Zr3Nb2CN4 [Cm, No. 8], tungsten-for-niobium substitution (WNb) (next to 3 C and 3 N), 1 out of 6 / DFT (LDA) / electronic density of states near the Fermi level (within about 0.4 eV): 0.332 states/eV per atom
Mn2TiCrTe6 [R3, No. 146] / DFT (PBEsol) / electronic density of states near the Fermi level (within about 0.4 eV): 0.670 states/eV per atom / spin polarization near EF: 3.06 % / max. atomic spin moment ms: 3.365 Bohr magnetons
Ba8Pd3Cu [R-3m], neutral Pd vacancy, 24-atom cell / DFT (r2SCAN) / electronic density of states near the Fermi level (within about 0.4 eV): 0.855 states/eV per atom
ordered Sn0.5Ge3.5C [I-4m2, No. 119], neutral germanium monovacancy (VGe) (site 2 of 4), supercell size: 50 atoms / DFT (PBEsol) / electronic density of states near the Fermi level (within about 0.4 eV): 0.280 states/eV per atom
AuAg2SiSe4 [I-42m, No. 121] / hybrid DFT (HSE06) / electronic density of states near the Fermi level (within about 0.4 eV): 0.425 states/eV per atom
Hf8C4N [R-3m, No. 166] / DFT (PBEsol) / electronic density of states near the Fermi level (within about 0.4 eV): 0.352 states/eV per atom
MnNi6Zn [P-6m2, No. 187], neutral oxygen interstitial (O_i), supercell size: 24 atoms / DFT (r2SCAN) / electronic density of states near the Fermi level (within about 0.4 eV): 0.737 states/eV per atom / spin polarization near EF: -45.11 % / total spin moment per cell: 20.71 Bohr magnetons / max. atomic spin moment ms: 3.622 Bohr magnetons
ordered Zr0.5Ti0.5N [P4mm, No. 99], carbon-for-nitrogen substitution (CN) (site 1 of 8), 6.25% C-doped / r2SCAN+D3(BJ)-ATM / electronic density of states near the Fermi level (within about 0.4 eV): 0.390 states/eV per atom
Ag3Cu [P4/nmm, No. 129], neutral copper monovacancy (VCu), supercell size: 32 atoms / SOGGA / electronic density of states near the Fermi level (within about 0.4 eV): 0.293 states/eV per atom
B2 nickel monoaluminide, tin-for-nickel substitution (SnNi), 1 out of 16 / OFR2 / electronic density of states near the Fermi level (within about 0.4 eV): 0.373 states/eV per atom
Sr2PtNi3Ge4 [C222, No. 21], copper-for-nickel substitution (CuNi) (4-fold site), 1 out of 9 / SG4 / electronic density of states near the Fermi level (within about 0.4 eV): 0.541 states/eV per atom
A15 Mo3Sn [Pm-3n, No. 223] / HISS / electronic density of states near the Fermi level (within about 0.4 eV): 0.431 states/eV per atom